Simulation summary

Mn3FeGe2 (Ibam) | DFT-r2SCAN | width of the hyperbolic range of photon energy 0.00 eV | chroma C* 5 | lightness L* 79 | redness a* 2 | yellowness b* 4 | least plasma energy over polarisations 1.31 eV